DFT results

BiSbSe3, sheet by HSE06@PBE (remark: doubtful) => electron affinity 4.71 eV
GeBiSbTe4, two-dimensional structure, εxx = +3%, other strain components zero, x ∥ shortest lattice vector by DFT-PBEsol (remark: doubtful) => electron affinity 4.50 eV
SnGeSeTe, two-dimensional structure, uniaxial ΔL/L0 = +1.6% along the in-plane direction orthogonal to a shortest lattice vector by rSCAN (remark: doubtful) => electron affinity 3.25 eV
Pb2SSe, two-dimensional structure by DFT-PBE (remark: doubtful) => electron affinity 2.89 eV
BiSbSeTe2, two-dimensional structure, uniaxial ΔL/L0 = +1.6% along the in-plane direction orthogonal to a shortest lattice vector by DFT-PBE (remark: doubtful) => electron affinity 4.67 eV
SnBiSbSe4, two-dimensional structure by DFT-r2SCAN (remark: doubtful) => electron affinity 4.94 eV
WMoS4, two-dimensional structure by DFT-PBE => electron affinity 4.15 eV
HfO2, two-dimensional structure by DFT-HSE06 => electron affinity 2.57 eV
Bi2BrICl4, two-dimensional structure by DFT-PBE (remark: doubtful) => electron affinity 4.19 eV
Sb2Se2Te, two-dimensional structure, under an in-plane biaxial strain of +1.5% by HSE06@PBE (remark: doubtful) => electron affinity 4.39 eV
Sb2S3, sheet by PBE+D4 => electron affinity 4.99 eV
BiSbTe3, two-dimensional structure by DFT-r2SCAN (remark: doubtful) => electron affinity 4.32 eV
Sb2Te3, two-dimensional structure, under an in-plane biaxial strain of +1% by PBE+D3(BJ) => electron affinity 4.29 eV
HfSnS4, two-dimensional structure by DFT-r2SCAN => electron affinity 6.29 eV
Ga4Se3S, two-dimensional structure, under an in-plane biaxial strain of +1% by HSEsol => electron affinity 3.62 eV
Sb2SSeTe, sheet, +1.5% biaxial strain in its plane by PBE+D3(BJ) (remark: doubtful) => electron affinity 4.14 eV
TiSSe, two-dimensional structure, in the unit cell of SnSSe by DFT-r2SCAN (remark: doubtful) => electron affinity 5.51 eV
GeSe, two-dimensional structure, under an in-plane biaxial strain of +1.5% by DFT (LDA) => electron affinity 3.70 eV
Sc2SeTe2, two-dimensional structure, ΔL/L0 = +3% along the in-plane direction orthogonal to a shortest lattice vector, other dimensions clamped by DFT-HSE06 => electron affinity 4.31 eV
MoTe2, two-dimensional structure, under an in-plane biaxial strain of -2.4% by DFT-PBE => electron affinity 3.65 eV
GaTe, two-dimensional structure by DFT-PBE => electron affinity 3.88 eV
GeSb2SeTe3, two-dimensional structure, uniaxial ΔL/L0 = +3.6% along the in-plane direction orthogonal to a shortest lattice vector by DFT-PBEsol (remark: doubtful) => electron affinity 5.36 eV
Sb2OS2, sheet by DFT-r2SCAN => electron affinity 3.34 eV
SnO2, two-dimensional structure, ΔL/L0 = +2% along the in-plane direction orthogonal to a shortest lattice vector, other dimensions clamped by DFT-PBEsol => electron affinity 5.64 eV